Simulation summary

We ran HISS on the (110) surface of Au7Ag2In2 (C2/m) (12.4 Å film) (remark: doubtful: the cells may differ in a second way, such as a distortion that only some of them made, so their differences needn't come from the stated change) and found that its density of states within about 0.2 eV of the Fermi level is 0.320 states/eV per atom.

When the (100) surface of AgAuCuSn (P21/m) (10.2 Å film) is calculated with DFT (PBEsol) (remark: doubtful), the density of states within about 0.2 eV of the Fermi level is 0.384 states/eV per atom.

When TiTa (P4/mmm) is calculated with HSE03, the density of states within about 0.2 eV of the Fermi level is 1.517 states/eV per atom.

We ran MS0 on the Zr$_4$N$_5$ (100) surface (I4/m) (10.8 Å film) and found that its density of states within about 0.2 eV of the Fermi level is 0.153 states/eV per atom.

We ran DFT (PBEsol) on the TiNiZnIn (110) surface (F$\bar{4}$3m) (4.4 Å film) and found that its density of states within about 0.2 eV of the Fermi level is 1.044 states/eV per atom.

When the Zr$_2$Ta$_3$C$_5$ (110) surface (I4/mmm) (9.1 Å film) is calculated with DFT (r2SCAN), the density of states within about 0.2 eV of the Fermi level is 0.225 states/eV per atom.

When the (001) surface of LaNiSnSi (Cmcm) (6.5 Å film) is calculated with DFT (PBEsol), the density of states within about 0.2 eV of the Fermi level is 0.887 states/eV per atom.

We ran DFT (PBEsol) on the LaNiGe$_2$ (001) surface (Pnma) (5.2 Å film) (remark: doubtful) and found that its density of states within about 0.2 eV of the Fermi level is 0.567 states/eV per atom.

We ran DFT (r2SCAN) on the EuCuOSe (100) surface (P4/nmm) (5.9 Å film) and found that its density of states within about 0.2 eV of the Fermi level is 0.778 states/eV per atom, its spin polarisation near the Fermi level is 71.43 % and its largest spin moment on one atom is 6.266 μB.

We ran r²SCAN+D3(BJ)-ATM on the (010) surface of Cu2InSeS2 (Cc) (17.4 Å film) and found that its density of states within about 0.2 eV of the Fermi level is 0.550 states/eV per atom.

When the Ca$_4$Ga$_2$Al (10$\bar{1}$1) surface (R$\bar{3}$m) (4.4 Å film) is calculated with v2-sregTM, the density of states within about 0.2 eV of the Fermi level is 1.081 states/eV per atom.

We ran hybrid DFT (HSE06) on a film with its surfaces parallel to the (001) planes of Mg$_2$Pd$_4$Sn$_3$ (about 9 Å thick ({0001} on the underlying hexagonal axes), with Si for the outermost Sn) and found that its density of states within about 0.2 eV of the Fermi level is 0.306 states/eV per atom.